First-principles data

- amorphous Si3N4 with 4.3 NH2 and 4.3 NH per nm², reaction N-H* + RuCpEt(CO)2 → N-RuEt(CO)2* + CpH (RuCpEt(CO)2 = dicarbonyl(cyclopentadienyl)(ethyl)ruthenium) at a full inhibitor layer of acetylacetone (enol) (bound by Hacac + NH2* → C5H7O2* + NH3; 3.4 per nm²), 1.16 nm² cell, gas at 10 Pa: transition-state theory on rev-vdW-DF2//r²SCAN+rVV10 (remark: not checked against measurements; from a constrained structure, not a true saddle; its edge-sharing tetrahedra may be unusually reactive; one patch of a glass that a learned potential made; the final products' energy is unknown; the slab has a lower form; with estimated vibrations) log10 of the net rate per site in s⁻¹, ignoring competing reactions (150 °C) -62.1, log10 of the net rate per site in s⁻¹, ignoring competing reactions (250 °C) -50.6, log10 of the net rate per site in s⁻¹, ignoring competing reactions (350 °C) -42.7